Within transition-state theory on r2SCAN+rVV10 (no better than guessing on published processes), the initial uptake of MoOCl4 with no inhibitor on H-Si(100) (2×1, singly terminated dimer atoms) relative to a-SiO₂ at a surface OH coverage of 4.1 nm⁻² (precursor supplied at 10 Pa) (remark: this method missed its lab check on sticking probabilities; first steps on ideal surfaces, not a film's selectivity; one patch of a glass that a learned potential made; the limits are for a further step that takes 1 s or no time; the slab has a lower form; this approach missed its lab check on selectivity; uptake on H-terminated Si is rough) is found to have a lower bound on log10 of the ratio of the uptake rate on H-terminated Si to that on SiO₂ at 250 °C of -5.3, a lower bound on log10 of the ratio of the uptake rate on H-terminated Si to that on SiO₂ at 400 °C of -4.0, a lower bound on log10 of the ratio of the uptake rate on H-terminated Si to that on SiO₂ at 550 °C of -4.2, an upper limit of the log10 uptake rate ratio, H-terminated Si vs. SiO₂, at 250 °C of -3.3, an upper limit of the log10 uptake rate ratio, H-terminated Si vs. SiO₂, at 400 °C of -2.6 and an upper limit of the log10 uptake rate ratio, H-terminated Si vs. SiO₂, at 550 °C of -2.1.